Zn<sub>2</sub>Ta<sub>2</sub>O<sub>7</sub> in Fd-3m by r2SCAN → B<sub>0</sub> 160 GPa
In<sub>3</sub>VO<sub>6</sub> in Ia-3 by r2SCAN → B<sub>0</sub> 177 GPa
IrBe in Pm-3m by r2SCAN → B<sub>0</sub> 271 GPa
MnCo<sub>5</sub>Ge<sub>2</sub> in I4/mmm by r2SCAN → B<sub>0</sub> 169 GPa
MnCdBi in P4/nmm by r2SCAN → B<sub>0</sub> 49 GPa
Na8Al6Si6O25 in R3 by r2SCAN → B<sub>0</sub> 40 GPa
Cs<sub>2</sub>LiTbCl<sub>6</sub> in Fm-3m by r2SCAN → B<sub>0</sub> 23 GPa
RbB<sub>6</sub> in Pm-3m by r2SCAN → B<sub>0</sub> 138 GPa